Calculated properties

When gaseous Mo(OOH)I3 is calculated with ωB97M-V//ωB97X-D3(BJ), the 2S + 1 of the lowest-energy spin state is 3.